DFT results

We ran PBEsol on Al2Ga4PN5 (space group P1) and found that its mean electron effective mass is 0.18 electron masses.
We ran rev-vdW-DF2 on a two-dimensional crystal of NiPbI4 (space group C2/m) (layer count 2) (remark: doubtful) and found that its mean electron effective mass is 1.24 electron masses.
We ran r²SCAN on SnMg2SiN4 (space group I-4) and found that its mean electron effective mass is 0.27 electron masses.
We ran PBEsol on ordered Ba0.2Sr0.8O (space group Immm) (remark: doubtful) and found that its mean electron effective mass is 0.51 electron masses.
We ran LDA+U on a two-dimensional crystal of MnCdCl4 (space group C2/m) (number of layers: 1) and found that its mean electron effective mass is 0.46 electron masses.
We ran PBEsol on SrLi4N2 (space group I4_1/amd) and found that its mean electron effective mass is 0.27 electron masses.
When AlGa2As3 (space group Pm) is calculated with r²SCAN+D3(BJ), the mean electron effective mass is 0.08 electron masses.
We ran PBE on Sc2Al3InN6 (space group P1) and found that its mean electron effective mass is 0.37 electron masses.
When SnHfZrPb3O9 (space group Pm) is calculated with PBE, the mean electron effective mass is 0.37 electron masses.
We ran rev-vdW-DF2 on Hg2SO4 (space group P2/c) and found that its mean electron effective mass is 0.37 electron masses.
We ran GLLB-SC on Mg6P3Br2Cl (space group R32) and found that its mean electron effective mass is 0.34 electron masses.
We ran LDA on NbTaSc2O8 (space group Immm) (remark: doubtful) and found that its mean electron effective mass is 0.88 electron masses.
We ran PBE on ScInAl2Zn2O8 (space group Pm) and found that its mean electron effective mass is 0.31 electron masses.
We ran r²SCAN on SnZn2SiO6 (space group R3) and found that its mean electron effective mass is 0.27 electron masses.
When GaAlSc2O6 (space group R3) is calculated with PBEsol, the mean electron effective mass is 0.63 electron masses.
When Al3Ga4InAs8 (space group Pm) is calculated with r²SCAN+D3(BJ), the mean electron effective mass is 0.09 electron masses.